rutile (TiO$_{2}$), Ni dopant on a Ti site, Q = -2, S = 1, pseudo-D2h symmetry by PBEsol on HSE06 geometries => net spin on all the Ni atoms 1.49 electrons, net spin on all the O atoms 0.36 electrons, net spin on all the Ti atoms 0.15 electrons